Simulation summary

At the optB86b-vdW level, TiWCP (P-6m2) shows an average DOS within approximately ±0.2 eV of the Fermi level of 0.412 states/eV per atom.
At the TPSS level, ordered Si0.5Sn0.5 (Pm-3m, no. 221) (remark: doubtful) shows an average DOS within approximately ±0.2 eV of the Fermi level of 0.526 states/eV per atom.
According to DFT-PBEsol, VTi3O6 (R3, no. 146) (+1.5% strain applied along the [11-20] axis) (remark: doubtful) has an average DOS within approximately ±0.2 eV of the Fermi level of 0.273 states/eV per atom.
At the rSCAN level, In2Zn3Ni3 (Pmm2, no. 25) shows an average DOS within approximately ±0.2 eV of the Fermi level of 0.503 states/eV per atom.
At the DFT-PBEsol level, NbTi3Si2Ge2 (Pmmm) (+1% uniaxial strain along [001]) shows an average DOS within approximately ±0.2 eV of the Fermi level of 0.625 states/eV per atom, a strain energy per atom of 0.611 meV per atom and a uniaxial stress (tension positive) of 1.272 GPa.
At the DFT-PBE level, a 2D slab of SnZrTe4 (uniaxial Δa/a0 = +0.8%, with a the shortest lattice vector) shows an average DOS within approximately ±0.2 eV of the Fermi level of 0.311 states/eV per atom, a strain energy per atom of 0.315 meV per atom and a uniaxial stress as force per unit width (positive for tension) of 0.333 N/m.
According to revPBE, WTi (Cmmm, no. 65) has an average DOS within approximately ±0.2 eV of the Fermi level of 1.401 states/eV per atom and a mean Fermi speed of 3.958 10⁵ m/s.
According to WC, AlAg2Li (P4/mmm, no. 123) (biaxially strained by +0.5% in the (001) plane) has an average DOS within approximately ±0.2 eV of the Fermi level of 0.255 states/eV per atom and a mean Fermi speed of 12.11 10⁵ m/s.